Simulation summary

According to r²SCAN ΔSCF on r²SCAN+rVV10 geometries, an O atom (in CO2; bonded to C, and to Hf of the surface) of reacted CO2 (turned into CH2NO2 (with NH2 from the slab, on Hf)) on aminated m-HfO2(001) surface with bridging NH2 and bridging OH coverages of 3.8 and 3.8 nm⁻², respectively (at a coverage of 0.95/nm²) (remark: not checked against measurements; the surface is metastable, as it has a lower form; other products may be lower) has a core-level O 1s binding-energy shift (relative to O bonded to C in gaseous CO2) of -5.00 eV, an initial-state part of the O 1s shift (relative to O bonded to C in gaseous CO2) of -2.51 eV and a final-state (screening) part of the O 1s shift (relative to O bonded to C in gaseous CO2) of -2.49 eV.

According to RPBE ΔSCF on r²SCAN+rVV10 geometries, an O atom (bonded to C; O-C 1.14 Å) of intact adsorbed Ni(CO)4 on bare Cu(111) surface (at a coverage of 1.14/nm²) (remark: not checked against measurements; a charge-transfer final state, so the main line may lie higher) has a core-level O 1s binding-energy shift (relative to O bonded to C in gaseous Ni(CO)4, after adding the adsorbate-free surface's work function) of -2.07 eV.

At the HSE06 ΔSCF level, an O atom (bonded to 3 Al at 1.77 to 1.85 Å; 2.0 Å from the defect's centre; 1.6 Å into the amorphous Al2O3 from the interface) at an O vacancy with added 2 H (charge +2; 3.0 Å into the amorphous Al2O3 from the interface) in a stack of amorphous Al2O3 film on amorphous SiO2 (remark: atoms' shifts narrowly missed their lab check; one small model of the interface) shows a core-level O 1s binding-energy shift (relative to the mean line inside the amorphous Al2O3 without the defect) of 1.69 eV.

According to PBEsol ΔSCF on HSE06 geometries, an O atom (bonded to 2 Si at 1.61 to 1.62 Å with an angle of 131°; 2.6 Å from the defect's centre; 5.3 Å into the amorphous SiO2 from the interface) at an O dangling bond (backed by one Si) with F in place of the O (charge 0; 5.8 Å into the amorphous SiO2 from the interface) in a stack of SiO2 on Si0.75Ge0.25(110) strained to Si (remark: atoms' shifts narrowly missed their lab check; one small model of the interface) has a core-level O 1s binding-energy shift (relative to the same atom without the defect) of 0.25 eV, an initial-state part of the O 1s shift (relative to the same atom without the defect) of 0.23 eV and a final-state (screening) part of the O 1s shift (relative to the same atom without the defect) of 0.02 eV.

According to r²SCAN ΔSCF, a nearest-neighbor La(Hf)–H(i) pair in HfZrO4 (#7) (polar orthorhombic phase, Hf and Zr in alternate (001) planes, charge -2, atom: O with 2 Zr at 2.07 to 2.29 Å, 1 Hf at 2.14 Å, 1 La at 2.31 Å and 2 O at 2.38 to 2.39 Å, 2.2 Å from the defect) (remark: such values missed their lab check) has a core-level O 1s binding-energy shift (relative to the same site in the perfect crystal) of -0.38 eV, a core-level O 1s binding-energy shift (relative to the mean over O's sites in the perfect crystal) of -0.60 eV, an initial-state part of the O 1s shift (relative to the same site in the perfect crystal) of -0.32 eV and a final-state (screening) part of the O 1s shift (relative to the same site in the perfect crystal) of -0.06 eV.

According to PBEsol ΔSCF on r²SCAN+rVV10 geometries, an O atom (in C4H10GaO3; bonded to O and Ga; accepting an H bond from O) of the adsorbed product of the step O-GaEt2* + O3 → O-GaEt(OOOEt)* (earlier: GaEt3 binds at O-H and loses Et as C2H6) on α-cristobalite SiO2(101) with 4.9 Q³ silanols/nm² (at a coverage of 0.61/nm²) (remark: not checked against measurements; the product may have lower forms) has a core-level O 1s binding-energy shift (relative to O bonded to O in gaseous O3) of -4.06 eV.

According to HSE06 ΔSCF on r²SCAN geometries, the O atom (of those within 4 Å) whose 1s level changes most at interstitial H (charge -1) in amorphous GaZnO_x (Ga/Zn = 1/1) (remark: not checked against measurements; a learned potential made the glass; without the cell's charged background, about 0.2 eV higher per unit of positive charge; some sites aren't minima in HSE06; some sites include a lasting rearrangement of the glass; most sites probably have a lower form) has a core-level O 1s binding-energy shift (relative to its element's mean in the defect-free film, mean over the 6 sites where it's bonded to 1 Ga and 3 Zn) of -0.26 eV.

According to LAK ΔSCF on r²SCAN geometries, an O atom (neighbours Ga at 1.85 Å (which has 4 O), Ga at 1.85 Å (4 O), Ga at 1.94 Å (4 O); 2.19 Å from the defect) at an O vacancy holding one H (charge +1; as H on metal; the missing O was bonded to 3 Ga; nearest metals Ga at 1.8 Å, Ga at 2.2 Å, Ga at 2.3 Å, Ga at 3.1 Å and Ga at 3.6 Å) in Ga2O3 in the amorphous state (remark: not checked against measurements; a learned potential made the glass; without the cell's charged background, about 0.2 eV higher per unit of positive charge) has a core-level O 1s binding-energy shift (relative to its element's mean in the defect-free film) of 0.78 eV.

At the r²SCAN ΔSCF on HSE06 geometries level, an O atom (bonded to 1 H at 0.97 Å, 2 Zn at 1.97 to 2.00 Å and 1 In at 2.44 Å; bonded to the added H; 1.1 Å into the amorphous InGaZnO4 from the interface) at an O vacancy with added H (charge +3; 0.3 Å into the amorphous InGaZnO4 from the interface) in a stack of SiO2 on InGaZnO4 (both amorphous, model 2) (remark: atoms' shifts narrowly missed their lab check; one small model of the interface; includes a wider rearrangement of the stack; atoms move off their sites; the passivant doesn't stay bonded at the defect) shows a core-level O 1s binding-energy shift (relative to the same atom without the defect) of 3.45 eV.

According to HSE06 ΔSCF, an O atom (bonded to 3 Zn at 2.00 to 2.07 Å and 1 In at 2.17 Å; 6.0 Å from the defect's centre; 6.9 Å into the amorphous InGaZn4O7 from the interface) at N on O's site with added H (charge +3; spin moment 1 μB; 5.8 Å into the amorphous InGaZn4O7 from the interface) in a stack of amorphous Al2O3 film on amorphous InGaZn4O7 (remark: atoms' shifts narrowly missed their lab check; one small model of the interface; the mean of any spin-split line; includes a wider rearrangement of the stack; atoms move off their sites) has a core-level O 1s binding-energy shift (relative to the same atom without the defect) of 0.66 eV.

At the HSE06 ΔSCF on r²SCAN geometries level, an O atom (of a hydroxyl; neighbours In at 2.19 Å (which has 6 O), In at 2.32 Å (6 O), In at 2.43 Å (7 O); H at 0.976 Å; 0.98 Å from the defect) at interstitial H (charge +1; as a hydroxyl; nearest metals In at 2.4 Å, In at 2.7 Å, In at 2.7 Å, In at 2.8 Å and In at 2.8 Å) in In2O3 in the amorphous state (remark: a learned potential made the glass; without the cell's charged background, about 0.2 eV higher per unit of positive charge) shows a core-level O 1s binding-energy shift (relative to its element's mean in the defect-free film) of 1.37 eV.

At the HSE06 ΔSCF level, an O atom (bonded to 2 Al at 1.78 to 1.83 Å and 1 Ga at 2.17 Å; 2.5 Å from the defect's centre; 0.9 Å into the amorphous Al2O3 from the interface) at an O vacancy (charge 0; 1.0 Å into the amorphous Al2O3 from the interface) in a stack of Al2O3 (amorphous) on Ga2O3(-201) (β phase) (remark: atoms' shifts narrowly missed their lab check; one small model of the interface; the glass has partly ordered) shows a core-level O 1s binding-energy shift (relative to the same atom without the defect) of -0.16 eV.

At the HSE06 ΔSCF on r²SCAN geometries level, an O atom (neighbours Ga at 1.84 Å (which has 4 O), Zn at 1.99 Å (5 O), Zn at 1.99 Å (4 O), Zn at 2.11 Å (5 O)) in amorphous GaZnO_x (Ga/Zn = 1/5) (quenched, defect-free, sample ID 3) (remark: not checked against measurements; a learned potential made the glass) shows a core-level O 1s binding-energy shift (relative to its element's mean in the defect-free film) of 0.23 eV.

At the LAK ΔSCF on r²SCAN geometries level, an O atom (bonded to 1 Al at 1.83 Å and 2 Hf at 2.02 to 2.19 Å; bonded to the added Al; 1.9 Å into the monoclinic HfO2(010) from the electrode's outer plane) at Al on Ti's site (in the electrode's outer plane) in a stack of TiN(001)/m-HfO2(010)/TiN(001) stack with 7.5 extra O atoms per nm² (remark: atoms' shifts narrowly missed their lab check; one small model of the interface; the shift's zero is unsure by a few tenths of an eV) shows a core-level O 1s binding-energy shift (relative to the mean line 3 to 5.5 Å from the metal in the monoclinic HfO2(010) without the defect) of -0.47 eV.

According to PBEsol ΔSCF on r²SCAN+rVV10 geometries, an O atom (in C9H21O3Ti; bonded to C and Ti; accepting an H bond from O; one of 3 alike) of the adsorbed product of the step O-H* + Ti(OiPr)4 → O-Ti(OiPr)3* + iPrOH on amorphous Ta2O5 surface with OH at an areal density of 4.7 nm⁻² (at a coverage of 0.79/nm²) (remark: not checked against measurements; one small patch, and a learned potential made the glass; the surface is metastable, as it has a lower form; the product may have lower forms) has a core-level O 1s binding-energy shift (relative to O bonded to C and Ti in gaseous Ti(OiPr)4) of -0.56 eV.

At the r²SCAN ΔSCF level, an O atom (bonded to 1 Al at 1.84 Å, 2 Zr at 2.12 to 2.29 Å and 1 W at 2.31 Å; bonded to the added Al; 1.4 Å outside the electrode's outer plane that the polarization points towards) at Al on W's site (0.6 Å outside the electrode's outer plane that the polarization points towards) in a stack of orthorhombic Hf0.5Zr0.5O2 sandwiched between W(001) electrodes with 6.0 additional O atoms/nm² (remark: atoms' shifts narrowly missed their lab check; one small model of the interface; the stack has a lower, rebuilt form; the shift's zero is unsure by a few tenths of an eV) shows a core-level O 1s binding-energy shift (relative to the mean line 3 to 5.5 Å from the metal in the orthorhombic Hf0.5Zr0.5O2 without the defect) of -0.05 eV.